## MnI₂ (space group No. 12), on the lattice of MnAt2
optB86b-vdW results
highest spin moment of any atom: 4.329 μB
lab value: unstrained MnI2 (CdI2 type, P-3m1): ordered moment 4.6 μB (for Mn, helimagnetic phase)

## NiBa₃O₄ (space group No. 167), +1% biaxial strain in the (0001) plane, other dimensions held
PBEsol results
highest spin moment of any atom: 1.250 μB
mean in-plane stress (negative in compression): 2.039 GPa

## CoCu₂Cl₄ (space group No. 121)
mTASK results
highest spin moment of any atom: 2.644 μB

## MgMnSe2 (space group P-4m2), at 1.5 GPa
HSE06 results
highest spin moment of any atom: 4.478 μB

## YMn3Al3GaO12 (space group R-3), spins up-up-down
PBEsol+SOC results
highest spin moment of any atom: 3.629 μB
magnitude of the largest atomic orbital magnetic moment: 0.010 μB
energy relative to the ferromagnetically initialized state: -24.61 meV per Mn atom

## TbTe (space group No. 225), +2% biaxial strain in the (110) plane
HSE06 results
highest spin moment of any atom: 5.993 μB

## Sn₂CoLi₄S₇ (space group No. 5)
optB86b-vdW results
highest spin moment of any atom: 2.263 μB

## VZrHfS₆ (space group No. 8), spins ferromagnetic
HSE06+D3(BJ) results
highest spin moment of any atom: 1.111 μB